Simulation summary

revPBE run on hcp Rh (No. 194), +1% uniaxial deformation along [0001] finished: near-Fermi-level density of states (DOS, window half-width ≈ 0.2 eV) = 1.765 states/eV per atom
rigid-ion Morse (force field) run on MgZn5O6 (No. 156), +2% uniaxial deformation along [1-100] finished: ΔE vs. the undeformed cell = 1.455 meV per atom, longitudinal stress in uniaxial tension (+) or compression (−) = 2.026 GPa
PET-OMat-S (machine-learned potential) run on PbZnSSe (Pmm2) finished: mean atomic volume = 26.8 Å^3/atom
GGA-PBEsol run on ordered CuIn0.5Al1.5 (No. 42) finished: mean atomic volume = 15.7 Å^3/atom
LDA run on HfTi3O8 (C222), +2.4% uniaxial strain along [010], other dimensions held finished: ΔE vs. the undeformed cell = 3.980 meV per atom, longitudinal stress in uniaxial tension (+) or compression (−) = 4.995 GPa
MACE-MPA-0 (machine-learned potential) run on ScGaGeO (No. 166) (remark: doubtful: it relaxed to a cell whose proportions differ from the given one's by over 8%) finished: frequency of the lowest Γ-point optical mode (negative values denote imaginary frequencies) = 61.46 cm^-1
GGA-PBEsol run on ordered InAs0.5Sb0.5 (No. 156) finished: mean atomic volume = 31.4 Å^3/atom
GGA-PBE run on rutile-type WO2, (001)-plane biaxial strain: +3% finished: near-Fermi-level density of states (DOS, window half-width ≈ 0.2 eV) = 0.231 states/eV per atom
HSE06+D3(BJ) run on Lu2O2Se (No. 164) finished: calculated band gap Eg = 3.07 eV
GGA-PBEsol run on TaNbVN3 (No. 174), under biaxial strain of +3% in the (11-20) plane, other dimensions fixed finished: average nearest-neighbour interatomic distance = 2.063 angstrom, shortest bond length from V to its first coordination sphere = 2.109 angstrom, distance from vanadium to the furthest atom in its first coordination sphere = 2.136 angstrom
LDA run on TaNb2Ru9 (No. 123), -2.4% uniaxial deformation along [110] finished: near-Fermi-level density of states (DOS, window half-width ≈ 0.4 eV) = 1.108 states/eV per atom
r²SCAN run on ordered W0.5Mo0.5O3 (No. 129), (001)-plane biaxial strain: -1% finished: out-of-plane strain normal to (001) = 1.202 %
GGA-PBEsol run on Lu4Ti3O12 (R-3), at 4 GPa finished: hole effective mass (harmonic mean over directions) = 0.894 m_e
HSE03 run on CoCl2, isolated sheet, uniaxial ε = +1.5% along the shortest lattice translation finished: E_vac − E_VBM = 7.67 eV
MACE-MPA-0 (machine-learned potential) run on PbSnTi2O6 (P4/mmm) finished: frequency of the lowest Γ-point optical mode (negative values denote imaginary frequencies) = -182.6 cm^-1
LDA run on TiO2 (No. 154), (0001)-plane biaxial strain: -0.75% finished: electron effective mass = 1.88 m_e [experiment: unstrained TiO2 (anatase, I41/amd): electron mass = 1 m_e (single crystal)]
optB88-vdW run on WNbS2Se2 (No. 156) finished: compression modulus = 51 GPa
MACE-MPA-0 (machine-learned potential) run on AgCrWS4 (No. 10) finished: mean atomic volume = 21.5 Å^3/atom
GGA-PBE run on InAl3P2As2 (R3m) finished: electron effective mass = 0.34 m_e
vdW-DF-cx run on Cd3ZnTe2Se2 (Amm2), -3.6% uniaxial strain along [001], other dimensions held finished: hole effective mass (harmonic mean over directions) = 0.192 m_e, ΔE vs. the undeformed cell = 7.262 meV per atom, longitudinal stress in uniaxial tension (+) or compression (−) = -2.249 GPa
LDA run on TiW3 (P2/m), +1.5% uniaxial strain along [001] finished: near-Fermi-level density of states (DOS, window half-width ≈ 0.2 eV) = 0.863 states/eV per atom, ΔE vs. the undeformed cell = 2.595 meV per atom, longitudinal stress in uniaxial tension (+) or compression (−) = 3.721 GPa
PET-OMat-S (machine-learned potential) run on Pb4SnS2Te3 (No. 12) finished: formation energy from the elements = -0.41 eV/atom
PBE+D3(BJ) run on NaGaS2 (No. 187) finished: crystallographic density Dx = 2.721 g/cm³, average nearest-neighbour interatomic distance = 2.465 angstrom, unit-cell parameter a = 3.657 angstrom, c-axis length = 16.53 angstrom, average distance from the Na site to its 4 nearest neighbors = 2.785 angstrom
rev-vdW-DF2 run on TiMo7 (No. 12), uniaxial ε_[001] = -3%, ε⊥ = 0 finished: near-Fermi-level density of states (DOS, window half-width ≈ 0.2 eV) = 0.516 states/eV per atom